DFT results

According to DFT-r2SCAN, Sr5Cu2O8 (I4/mmm) has a root-mean-square displacement of strontium along the c axis at 298 K of 0.092 Å, a √⟨u_⊥c²⟩ of Sr at 298 K of 0.085 Å, a root-mean-square displacement of copper along the c axis at 298 K of 0.073 Å, a √⟨u_⊥c²⟩ of Cu at 298 K of 0.067 Å, a root-mean-square displacement of oxygen along the c axis at 298 K of 0.091 Å and a √⟨u_⊥c²⟩ of O at 298 K of 0.082 Å.

According to DFT-r2SCAN, yttrium nickel germanide (YNiGe2) (Cmcm, no. 63) has an rms displacement of Y along the a axis at 298 K of 0.078 Å, an rms vibrational amplitude of Y in the b direction at 298 K of 0.087 Å, a root-mean-square displacement of yttrium along the c axis at 298 K of 0.082 Å, an rms displacement of Ni along the a axis at 298 K of 0.085 Å, an rms vibrational amplitude of Ni in the b direction at 298 K of 0.080 Å and a root-mean-square displacement of nickel along the c axis at 298 K of 0.084 Å.

At the DFT-r2SCAN level, zirconium iron telluride (Zr6FeTe2) (P-62m, no. 189) shows a root-mean-square displacement of zirconium along the c axis at 298 K of 0.084 Å, a √⟨u_⊥c²⟩ of Zr at 298 K of 0.072 Å, a root-mean-square displacement of iron along the c axis at 298 K of 0.089 Å, a √⟨u_⊥c²⟩ of Fe at 298 K of 0.088 Å, a root-mean-square displacement of tellurium along the c axis at 298 K of 0.067 Å and a √⟨u_⊥c²⟩ of Te at 298 K of 0.069 Å.

According to r2SCAN+U, SrZnNi(PO4)2 (P-1, no. 2) has an rms displacement of Sr along the a axis at 298 K of 0.101 Å, an rms vibrational amplitude of Sr in the b direction at 298 K of 0.088 Å, a root-mean-square displacement of strontium along the c axis at 298 K of 0.083 Å, an rms displacement of Zn along the a axis at 298 K of 0.077 Å, an rms vibrational amplitude of Zn in the b direction at 298 K of 0.106 Å and a root-mean-square displacement of zinc along the c axis at 298 K of 0.100 Å.

At the r2SCAN+rVV10 level, CrGeSe3 (R-3) shows a root-mean-square displacement of chromium along the c axis at 298 K of 0.111 Å, a √⟨u_⊥c²⟩ of Cr at 298 K of 0.080 Å, a root-mean-square displacement of germanium along the c axis at 298 K of 0.119 Å, a √⟨u_⊥c²⟩ of Ge at 298 K of 0.085 Å, a root-mean-square displacement of selenium along the c axis at 298 K of 0.112 Å and a √⟨u_⊥c²⟩ of Se at 298 K of 0.088 Å.

At the DFT-r2SCAN level, Pr2Mn2O3Se2 (I4/mmm) shows a root-mean-square displacement of praseodymium along the c axis at 298 K of 0.091 Å, a √⟨u_⊥c²⟩ of Pr at 298 K of 0.072 Å, a root-mean-square displacement of manganese along the c axis at 298 K of 0.173 Å, a √⟨u_⊥c²⟩ of Mn at 298 K of 0.093 Å, a root-mean-square displacement of oxygen along the c axis at 298 K of 0.159 Å and a √⟨u_⊥c²⟩ of O at 298 K of 0.076 Å.

At the DFT-r2SCAN level, Ca122 (CaFe2As2) (I4/mmm, no. 139) shows a root-mean-square displacement of calcium along the c axis at 298 K of 0.147 Å, a √⟨u_⊥c²⟩ of Ca at 298 K of 0.113 Å, a root-mean-square displacement of iron along the c axis at 298 K of 0.121 Å, a √⟨u_⊥c²⟩ of Fe at 298 K of 0.094 Å, a root-mean-square displacement of arsenic along the c axis at 298 K of 0.107 Å and a √⟨u_⊥c²⟩ of As at 298 K of 0.102 Å.

At the r2SCAN+rVV10 level, Ba2YInSe5 (Cmc21) shows an rms displacement of Ba along the a axis at 298 K of 0.096 Å, an rms vibrational amplitude of Ba in the b direction at 298 K of 0.113 Å, a root-mean-square displacement of barium along the c axis at 298 K of 0.113 Å, an rms displacement of Y along the a axis at 298 K of 0.091 Å, an rms vibrational amplitude of Y in the b direction at 298 K of 0.102 Å and a root-mean-square displacement of yttrium along the c axis at 298 K of 0.101 Å.

According to DFT-r2SCAN, Ta4CN (C2/m) has an rms displacement of Ta along the a axis at 298 K of 0.049 Å, an rms vibrational amplitude of Ta in the b direction at 298 K of 0.051 Å, a root-mean-square displacement of tantalum along the c axis at 298 K of 0.051 Å, an rms displacement of C along the a axis at 298 K of 0.060 Å, an rms vibrational amplitude of C in the b direction at 298 K of 0.057 Å and a root-mean-square displacement of carbon along the c axis at 298 K of 0.058 Å.

At the DFT-r2SCAN level, AgIrCl2F4 (C2/m) shows an rms displacement of Ag along the a axis at 298 K of 0.164 Å, an rms vibrational amplitude of Ag in the b direction at 298 K of 0.154 Å, a root-mean-square displacement of silver along the c axis at 298 K of 0.166 Å, an rms displacement of Ir along the a axis at 298 K of 0.118 Å, an rms vibrational amplitude of Ir in the b direction at 298 K of 0.124 Å and a root-mean-square displacement of iridium along the c axis at 298 K of 0.126 Å.

At the DFT-r2SCAN level, cesium palladium fluoride (CsPd2F5) (Imma, no. 74) shows an rms displacement of Cs along the a axis at 298 K of 0.147 Å, an rms vibrational amplitude of Cs in the b direction at 298 K of 0.127 Å, a root-mean-square displacement of cesium along the c axis at 298 K of 0.186 Å, an rms displacement of Pd along the a axis at 298 K of 0.119 Å, an rms vibrational amplitude of Pd in the b direction at 298 K of 0.095 Å and a root-mean-square displacement of palladium along the c axis at 298 K of 0.107 Å.

At the DFT-r2SCAN level, CaTiSiO5 (C2/c) shows an rms displacement of Si along the a axis at 298 K of 0.058 Å, an rms vibrational amplitude of Si in the b direction at 298 K of 0.057 Å, a root-mean-square displacement of silicon along the c axis at 298 K of 0.065 Å, an rms displacement of O along the a axis at 298 K of 0.081 Å, an rms vibrational amplitude of O in the b direction at 298 K of 0.075 Å and a root-mean-square displacement of oxygen along the c axis at 298 K of 0.084 Å.